Simulation summary

With DFT-PBE, we obtain for ordered Mo<sub>0.5</sub>W<sub>0.5</sub>O<sub>3</sub> [P2<sub>1</sub>/m] (superlattice with a 2 + 2 repeat) a mean distance from W to its 5 nearest neighbours of 1.875 Å and a mean distance from Mo to its 5 nearest neighbours of 1.865 Å.